1. Mg4Au2Zn (space group R-3m), Al substituting for Zn, 1 in 7: HSE06 mean density of states in a window of roughly ±0.4 eV centred on EF 0.251 states/eV per atom